r2SCAN meta-GGA predicts that the Ag_As–As_Ag double antisite in tetragonal silver thioarsenate [I-42m] (charge: 0) has an energy to exchange two nearby atoms of 2.61 eV.
r2SCAN+rVV10 predicts that the Al_In–In_Al double antisite in tetragonal AlCu$_{2}$InTe$_{4}$ [I-42m] (charge: 0) has an energy to exchange two nearby atoms of 0.11 eV.
r2SCAN meta-GGA gives the Be_Ho–Ho_Be double antisite in cubic Be$_{13}$Ho [Fm-3c] (charge: 0) (remark: ends as another defect, in which an exchanged atom lies far from the site that it was given) an energy to exchange two nearby atoms of 5.78 eV.
r2SCAN meta-GGA gives Au and Nb on each other's sites in Nb3Au2 [I4/mmm] (charge: 0) an energy to exchange two nearby atoms of 1.36 eV.
r2SCAN meta-GGA predicts that the F_Zr–Zr_F double antisite in alpha-zirconium tetrafluoride (charge: 0) (remark: ends as another defect, in which an exchanged atom lies far from the site that it was given) has an energy to exchange two nearby atoms of 6.89 eV.
r2SCAN meta-GGA gives the C_N–N_C double antisite in cubic C$_{3}$NTi$_{4}$ [Pm-3m] (charge: 0) an energy to exchange two nearby atoms of 0.05 eV.
r2SCAN meta-GGA gives the Ga_Nb–Nb_Ga double antisite in niobium gallium carbide MAX phase [P6$_{3}$/mmc] (charge: 0) an energy to exchange two nearby atoms of 3.60 eV.
r2SCAN meta-GGA predicts that Ag and Ir on each other's sites in IrAg2Zn3 [Cmmm] (charge: 0) has an energy to exchange two nearby atoms of -0.06 eV.
r2SCAN meta-GGA gives the Cr_Ge–Ge_Cr double antisite in cubic CrGeRu$_{2}$ [Fm-3m] (charge: 0) an energy to exchange two nearby atoms of 1.79 eV.
r2SCAN meta-GGA predicts that the Al_Pd–Pd_Al double antisite in monoclinic Al$_{3}$Ba$_{2}$Pd$_{2}$ [C2/m] (charge: 0) has an energy to exchange two nearby atoms of 0.80 eV.
r2SCAN meta-GGA gives the Al_Ge–Ge_Al double antisite in cubic AlFe$_{2}$Ge [Fm-3m] (charge: 0) an energy to exchange two nearby atoms of -0.12 eV.
r2SCAN meta-GGA gives the Ta_Y–Y_Ta double antisite in orthorhombic N$_{2}$TaY [Pnma] (charge: 0) an energy to exchange two nearby atoms of 3.08 eV.